Simulation summary

NiAs-type barium oxide (space group P63/mmc, #194), +2% (10-10) biaxial strain, out-of-plane dimension fixed by B3PW91 -> calculated lowest direct band-gap energy E_dir 4.239 eV; vs lab value: unstrained BaO (NaCl type, Fm-3m): smallest direct gap = 3.98 eV (single crystal, 2 K, direct gap at X point)
calcite CaCO3 (space group R-3c), at 8 GPa by HSE06 -> calculated lowest direct band-gap energy E_dir 7.392 eV
monoclinic Fr2Tl2I3Br (space group Pm, #6) by r2SCAN+SOC -> calculated lowest direct band-gap energy E_dir 3.036 eV
orthorhombic Ga3P2As (space group Imm2, #44), same cell size and shape as Al3P2As by HSE06 -> calculated lowest direct band-gap energy E_dir 2.203 eV